gas-phase dissociative ionization e⁻ + Zr(vinyl)Cl3 → ZrCl3⁺ + C2H3 + 2 e⁻ by r²SCAN-D4//ωB97X-D3(BJ) (remark: not checked against measurements) → 0 K thermochemical threshold energy 10.99 eV
the gas-phase dissociative electron attachment e⁻ + AlMe(NH2)2 → Al(NH2)2 + CH3⁻ by CCSD(T)//ωB97X-D3(BJ) (remark: not checked against measurements) → 0 K thermochemical threshold energy 3.57 eV
the gas-phase ion-pair formation e⁻ + LaMe2 → LaMe⁺ + CH3⁻ + e⁻ by ωB97M-V//ωB97X-D3(BJ) (remark: not checked against measurements) → 0 K thermochemical threshold energy 7.81 eV
gas-phase dissociative electron attachment e⁻ + SnMe(NMe2) → Sn(NMe2)⁻ + CH3 by CCSD(T)//ωB97X-D3(BJ) (remark: not checked against measurements) → 0 K thermochemical threshold energy 1.79 eV
the gas-phase dissociative ionization e⁻ + C2F5COF → CF3CFCFO⁺ + F + 2 e⁻, parent molecule: pentafluoropropionyl fluoride by r²SCAN-D4//ωB97X-D3(BJ) → 0 K thermochemical threshold energy 14.62 eV
the gas-phase dissociative ionization e⁻ + Me2O → CH2OMe + H⁺ + 2 e⁻, parent molecule: dimethyl ether by B2GP-PLYP-D3(BJ)//ωB97X-D3(BJ) (remark: this method's mean absolute error is over its lab check's limit) → 0 K thermochemical threshold energy 17.56 eV
gas-phase dissociative ionization e⁻ + TiCl2(NMe2)2 → TiCl2(NMe2) + NMe2⁺ + 2 e⁻ by B2GP-PLYP-D3(BJ)//ωB97X-D3(BJ) (remark: not checked against measurements; a ground state's spin is unsure; the ion is taken intact, though it has a lower isomer) → 0 K thermochemical threshold energy 12.24 eV
gas-phase negative ion formation via e⁻ + MoHF → MoF + H⁻ by ωB97M-V//ωB97X-D3(BJ) (remark: not checked against measurements) → 0 K thermochemical threshold energy 1.83 eV
gas-phase dissociative ionization e⁻ + AlMe2(NHtBu) → AlMe2 + NHtBu⁺ (rearranged) + 2 e⁻ by ωB97M-V//ωB97X-D3(BJ) (remark: not checked against measurements) → 0 K thermochemical threshold energy 9.37 eV
the gas-phase dissociative ionization e⁻ + Mo(PF3)4 → Mo(PF3)3⁺ + PF3 + 2 e⁻ by ωB97M-V//ωB97X-D3(BJ) (remark: not checked against measurements) → 0 K thermochemical threshold energy 9.39 eV
gas-phase ion-pair formation e⁻ + HfCpF2 → HfCpF⁺ + F⁻ + e⁻ by B2GP-PLYP-D3(BJ)//ωB97X-D3(BJ) (remark: not checked against measurements) → 0 K thermochemical threshold energy 9.88 eV
gas-phase ion-pair formation e⁻ + WCp2 → WCp⁺ + Cp⁻ + e⁻ by PBE0-D3(BJ)//ωB97X-D3(BJ) (remark: not checked against measurements; a ground state's spin is unsure) → 0 K thermochemical threshold energy 10.33 eV
gas-phase EI fragmentation HfFCl2 + e⁻ → [HfFCl]⁺ + Cl + 2e⁻ by ωB97M-V//ωB97X-D3(BJ) (remark: not checked against measurements) → 0 K thermochemical threshold energy 12.75 eV
gas-phase dissociative electron attachment e⁻ + SnH2(NMe2)2 → SnH2(NMe2) + NMe2⁻ by B2GP-PLYP-D3(BJ)//ωB97X-D3(BJ) (remark: not checked against measurements) → 0 K thermochemical threshold energy 2.02 eV
gas-phase DEA reaction RhF4 + e⁻ → RhF3⁻ + F by ωB97M-V//ωB97X-D3(BJ) (remark: not checked against measurements; a ground state's spin is unsure) → 0 K thermochemical threshold energy -1.18 eV
gas-phase dissociative ionization e⁻ + Mo(iPrCp)2H → Mo(iPrCp)H + iPrCp⁺ (rearranged) + 2 e⁻ by PBE0-D3(BJ)//ωB97X-D3(BJ) (remark: not checked against measurements; a ground state's spin is unsure) → 0 K thermochemical threshold energy 11.92 eV